{"compound": "reaction Co(tmeda)(CH3)Cl* → Co(tmeda)Cl* + CH3* on Co(0001)", "system": "tmeda: tetramethylethylenediamine", "method": "harmonic transition-state theory on optB88-vdW//rev-vdW-DF2", "remark": "the same calculation in rev-vdW-DF2 missed its lab check on barriers; a pose with a barely broken bond is lower; only an estimate, as no saddle converged", "log10 of the backward rate constant in s⁻¹ (300 °C, per site at unit coverages)": 1.9}
{"compound": "reaction SiH3CH3* → CH3* + SiH3* on Si-terminated tetragonal MoSi2(112) precovered with 4.0 N(CH3)2 per nm²", "system": "1.24 nm² surface supercell", "method": "harmonic transition-state theory on rev-vdW-DF2", "remark": "this method missed its lab check on clean surfaces' barriers; an adsorbed state may be short-lived; the barrier may be too low, as DFT didn't follow the whole path", "log10 of the backward rate constant in s⁻¹ (300 °C, per site at unit coverages)": -3.2}
{"compound": "reaction Ir(EtCp)(chd)* + H* → Ir(chd)* + EtCpH* on Ir(100)", "system": "EtCpH: 1-ethylcyclopentadiene, chd: 1,3-cyclohexadiene", "method": "harmonic transition-state theory on RPBE//rev-vdW-DF2", "remark": "only an estimate, as no saddle converged", "log10 of the backward rate constant in s⁻¹ (300 °C, per site at unit coverages)": -14.1}
{"compound": "H abstraction, Mo((CH3)3CN)2(N(CH3)2)2(ads) → Mo((CH3)3CN)2(CH3NCH2)(N(CH3)2)(ads) + H(ads), on Mo(110) with 14.3 Si atoms/nm² preadsorbed", "system": "1.75 nm² surface supercell", "method": "harmonic transition-state theory on RPBE//rev-vdW-DF2", "remark": "the surface itself rearranges; an adsorbed state may be short-lived", "log10 of the backward rate constant in s⁻¹ (300 °C, per site at unit coverages)": 2.0}
{"compound": "reaction HCl* + O* → OH* + Cl* on Al-terminated θ-CuAl2(001) precovered with 13.7 O per nm²", "system": "1.46 nm² surface supercell", "method": "harmonic transition-state theory on rev-vdW-DF2", "remark": "this method missed its lab check on clean surfaces' barriers; the surface itself rearranges; the layer rearranges into a lower form than its reference; the layer has a lower arrangement that the search missed; the saddle has no imaginary mode on a rigid slab; the layer rearranges into a higher form than its reference, and a lower one may exist; may include a further rebuilding of the surface; may be too fast, as any rise to the separated fragments isn't counted", "log10 of the backward rate constant in s⁻¹ (300 °C, per site at unit coverages)": -6.9}
{"compound": "scission of Si3H8* into SiH3SiH2* and SiH3* on Si-terminated TiSi2 (111) in the C54 structure, precovered with 3.7 N(CH3)2 per nm²", "system": "1.36 nm² surface supercell", "method": "harmonic transition-state theory on rev-vdW-DF2", "remark": "this method missed its lab check on clean surfaces' barriers; the layer rearranges into a higher form than its reference, and a lower one may exist; a lower path, on which other bonds change too, may exist", "log10 of the backward rate constant in s⁻¹ (300 °C, per site at unit coverages)": 0.3}
{"compound": "the reaction Al(CH3)3* → Al(CH3)2* + CH3* on Al/Co-terminated CoAl(110) precovered with 14.3 Al per nm²", "system": "0.91 nm² cell", "method": "harmonic transition-state theory on RPBE//rev-vdW-DF2", "remark": "an adsorbed state may be short-lived; no saddle, as the path falls straight to the products; DFT didn't follow the whole path", "log10 of the backward rate constant in s⁻¹ (300 °C, per site at unit coverages)": 7.5}
{"compound": "dissociation step *SiH3CH3 → *CH3 + *SiH3 on the (111) facet of Pt", "method": "harmonic transition-state theory on optB88-vdW//rev-vdW-DF2", "remark": "the same calculation in rev-vdW-DF2 missed its lab check on barriers; it probably has a faster way to split; only an estimate, as no saddle converged; a reactant or product has no intact minimum", "log10 of the backward rate constant in s⁻¹ (300 °C, per site at unit coverages)": 3.0}
{"compound": "SiH3SiH2SiH2* dissociation to SiH3SiH2* + SiH2* on Mo5Si3(110)-Si", "method": "harmonic transition-state theory on optB88-vdW//rev-vdW-DF2", "remark": "the same calculation in rev-vdW-DF2 missed its lab check on barriers", "log10 of the backward rate constant in s⁻¹ (300 °C, per site at unit coverages)": 4.2}
{"compound": "the reaction O3* → O2* + O* on Ru(10-15) precovered with 2.4 Me-amd per nm²", "system": "1.69 nm² cell, Me-amd: N,N'-dimethylacetamidinate", "method": "harmonic transition-state theory on optB88-vdW//rev-vdW-DF2", "remark": "the same calculation in rev-vdW-DF2 missed its lab check on clean surfaces' barriers; an adsorbed state may be short-lived; it may split as it lands; no saddle, as the path falls straight to the products; may be too fast, as any rise to the separated fragments isn't counted; a reactant or product has no intact minimum", "log10 of the backward rate constant in s⁻¹ (300 °C, per site at unit coverages)": -12.3}
{"compound": "the reaction SiH3SiH2SiH2* → SiH2SiH2* + SiH3* on Si-terminated HfSi(210) (axes b < c < a)", "method": "harmonic transition-state theory on rev-vdW-DF2", "remark": "this method missed its lab check on barriers; no saddle was found on the path", "log10 of the backward rate constant in s⁻¹ (300 °C, per site at unit coverages)": 7.2}
{"compound": "the reaction SiH2I2* → SiH2I* + I* on Co/Si-terminated CoSi(100) precovered with 3.4 CO per nm²", "system": "1.17 nm² cell", "method": "harmonic transition-state theory on rev-vdW-DF2", "remark": "this method missed its lab check on clean surfaces' barriers", "log10 of the backward rate constant in s⁻¹ (300 °C, per site at unit coverages)": 1.9, "log10 of the reaction probability per collision from the gas (300 °C, if the layer doesn't block it)": 0.0}
{"compound": "the reaction SiH3Cl* → SiH3* + Cl* on Si-terminated TaSi2(10-12) precovered with 6.5 I per nm²", "system": "1.53 nm² cell", "method": "harmonic transition-state theory on optB88-vdW//rev-vdW-DF2", "remark": "the same calculation in rev-vdW-DF2 missed its lab check on clean surfaces' barriers; the surface itself rearranges; the layer rearranges into a higher form than its reference, and a lower one may exist; an adsorbed state may be short-lived; the barrier may be far too high, as the path may not begin at the reactant's lowest pose; the search may have missed a lower arrangement of the layer", "log10 of the backward rate constant in s⁻¹ (300 °C, per site at unit coverages)": 7.5}
{"compound": "reaction Si3H8* → SiH3SiH2* + SiH3* on Ru/Si-terminated CsCl-type RuSi(110) precovered with 14.4 Si per nm²", "system": "0.97 nm² surface supercell", "method": "harmonic transition-state theory on optB88-vdW//rev-vdW-DF2", "remark": "the same calculation in rev-vdW-DF2 missed its lab check on clean surfaces' barriers; the surface itself rearranges", "log10 of the backward rate constant in s⁻¹ (300 °C, per site at unit coverages)": -4.5}
{"compound": "reaction Ni(EtCp)2* → Ni(cyclo[C(CHCH3)CHCHCHCH])(EtCp)* + H* on Al/Ni-terminated NiAl(110)", "method": "harmonic transition-state theory on r2SCAN+rVV10//rev-vdW-DF2", "remark": "the same calculation in rev-vdW-DF2 missed its lab check on barriers; an adsorbate's ring lies on the surface, and has nearly left its metal", "log10 of the backward rate constant in s⁻¹ (300 °C, per site at unit coverages)": 0.6}
{"compound": "reaction Ru(C6H6)(chd)* → Ru(cyclo[CCHCHCHCHCH])(chd)* + H* on Al/Ru-terminated RuAl(110)", "system": "chd: 1,3-cyclohexadiene", "method": "harmonic transition-state theory on r2SCAN+rVV10//rev-vdW-DF2", "remark": "the same calculation in rev-vdW-DF2 missed its lab check on barriers; an adsorbate's ring lies on the surface, and has nearly left its metal; the slab's lower magnetic state isn't used", "log10 of the backward rate constant in s⁻¹ (300 °C, per site at unit coverages)": -12.5}
{"compound": "SiH3N(CH3)2* dissociation to N(CH3)2* and SiH3* on the mixed Ni/Si termination of NiSi(010) (b < a < c setting)", "method": "harmonic transition-state theory on optB88-vdW//rev-vdW-DF2", "remark": "the same calculation in rev-vdW-DF2 missed its lab check on barriers; a pose with a barely broken bond is lower", "log10 of the backward rate constant in s⁻¹ (300 °C, per site at unit coverages)": 8.6}
{"compound": "the reaction Si2H6* → SiH3SiH2* + H* on Ni-terminated δ-Ni2Si(100) (axes b < a < c) precovered with 5.7 Cl per nm²", "system": "1.05 nm² cell", "method": "harmonic transition-state theory on rev-vdW-DF2", "remark": "this method missed its lab check on clean surfaces' barriers; the layer rearranges into a higher form than its reference, and a lower one may exist; an adsorbate has partly split; the barrier may be too high, as the path starts above the reactants' lowest state; the saddle has no imaginary mode on a rigid slab", "log10 of the backward rate constant in s⁻¹ (300 °C, per site at unit coverages)": 4.5}
{"compound": "reaction cyclo[C(CCH2)CCHCHCH]* → cyclo[CCCHCHCH]* + CH2C* on Co/Si-terminated CoSi2(110)", "method": "harmonic transition-state theory on r2SCAN+rVV10//rev-vdW-DF2", "remark": "the same calculation in rev-vdW-DF2 missed its lab check on barriers; the surface itself rearranges; the barrier may be too low, as DFT didn't follow the whole path", "log10 of the backward rate constant in s⁻¹ (300 °C, per site at unit coverages)": 2.2}
{"compound": "WO2* dissociation to WO* + O* over O-precovered (12.1 nm⁻²), Si-terminated tetragonal WSi2(112)", "system": "1.24 nm² surface supercell", "method": "harmonic transition-state theory on optB88-vdW//rev-vdW-DF2", "remark": "the same calculation in rev-vdW-DF2 missed its lab check on clean surfaces' barriers; the surface itself rearranges; the layer rearranges into a higher form than its reference, and a lower one may exist; may include a further rebuilding of the surface; no saddle, and the path may rise further", "log10 of the backward rate constant in s⁻¹ (300 °C, per site at unit coverages)": 4.6}
{"compound": "the reaction Al(CH3)3* → Al(CH3)2* + CH3* on Rh(100)", "method": "harmonic transition-state theory on r2SCAN+rVV10//rev-vdW-DF2", "remark": "the same calculation in rev-vdW-DF2 missed its lab check on barriers; it probably has a faster way to split", "log10 of the backward rate constant in s⁻¹ (300 °C, per site at unit coverages)": 9.9, "log10 of the reaction probability per collision from the gas (300 °C)": 0.0}
{"compound": "SiH3Cl(ads) → SiH2Cl(ads) + H(ads) on Si-terminated Mo3Si(110), N(CH3)2-precovered at 3.7 nm⁻²", "system": "1.35 nm² surface supercell", "method": "harmonic transition-state theory on optB88-vdW//rev-vdW-DF2", "remark": "the same calculation in rev-vdW-DF2 missed its lab check on clean surfaces' barriers; the layer rearranges into a higher form than its reference, and a lower one may exist; the search may have missed a lower arrangement of the layer", "log10 of the backward rate constant in s⁻¹ (300 °C, per site at unit coverages)": 12.1, "log10 of the reaction probability per collision from the gas (300 °C, if the layer doesn't block it)": 0.0}
{"compound": "the reaction Hf(NH2)Cp2Cl2* → Hf(NH2)Cp2Cl* + Cl* on Hf/N-terminated HfN(100)", "method": "harmonic transition-state theory on RPBE//rev-vdW-DF2", "log10 of the backward rate constant in s⁻¹ (300 °C, per site at unit coverages)": 2.2}
{"compound": "Si2H6(ads) → SiH3SiH2(ads) + H(ads) on Si-terminated NiSi2(111), PF3-precovered at 1.7 nm⁻²", "system": "1.15 nm² surface supercell", "method": "harmonic transition-state theory on optB88-vdW//rev-vdW-DF2", "remark": "the same calculation in rev-vdW-DF2 missed its lab check on clean surfaces' barriers; an adsorbed state may be short-lived", "log10 of the backward rate constant in s⁻¹ (300 °C, per site at unit coverages)": 0.7}
{"compound": "the reaction CH2CH* → C2H2* + H* on Si/Ti-terminated Ti5Si3(0001)", "method": "harmonic transition-state theory on optB88-vdW//rev-vdW-DF2", "remark": "the same calculation in rev-vdW-DF2 missed its lab check on barriers; the program warned about an electronic state; no saddle, as the path falls straight to the products", "log10 of the backward rate constant in s⁻¹ (300 °C, per site at unit coverages)": -3.7}
{"compound": "Br-loss step CH3Br* → CH3* + Br* on the ScSi(010) slab (Sc/Si-terminated, bulk cell edges c < a < b)", "method": "harmonic transition-state theory on rev-vdW-DF2", "remark": "this method missed its lab check on barriers", "log10 of the backward rate constant in s⁻¹ (300 °C, per site at unit coverages)": -9.9, "log10 of the reaction probability per collision from the gas (300 °C)": 0.0}
{"compound": "reaction Rh(Cp)* → Rh(cyclo[CCHCHCHCH])* + H* on Al/Rh-terminated RhAl(110) precovered with 2.0 Al(CH3) per nm²", "system": "1.01 nm² surface supercell", "method": "harmonic transition-state theory on RPBE//rev-vdW-DF2", "remark": "an adsorbed state may be short-lived", "log10 of the backward rate constant in s⁻¹ (300 °C, per site at unit coverages)": 7.9}
{"compound": "reaction Al(CH3CH(CH2)CH3)2(Me-amd)* → Al(CH3CH(CH2)CH3)2* + Me-amd* on Al/Cu-terminated η2-CuAl(001) (axes b < c < a)", "system": "Me-amd: N,N'-dimethylacetamidinate", "method": "harmonic transition-state theory on rev-vdW-DF2", "remark": "this method missed its lab check on barriers; no saddle, as the path falls straight to the products", "log10 of the backward rate constant in s⁻¹ (300 °C, per site at unit coverages)": 8.5, "log10 of the reaction probability per collision from the gas (300 °C)": 0.0}
{"compound": "CH3CH(CH3)CH3* → CH3CH(CH2)CH3* + H* step on Al-terminated D0₂₃-ZrAl3(110)", "method": "harmonic transition-state theory on RPBE//rev-vdW-DF2", "log10 of the backward rate constant in s⁻¹ (300 °C, per site at unit coverages)": 2.6, "log10 of the reaction probability per collision from the gas (300 °C)": -17.1}
{"compound": "Al(CH3)3* dissociation to Al(CH3)2* and CH3* on Al-precovered, Al-terminated Al3Ti(110) (17.1 added atoms/nm²)", "system": "1.4 nm² surface supercell", "method": "harmonic transition-state theory on RPBE//rev-vdW-DF2", "remark": "the surface itself rearranges", "log10 of the backward rate constant in s⁻¹ (300 °C, per site at unit coverages)": 9.3, "log10 of the reaction probability per collision from the gas (300 °C)": -7.1}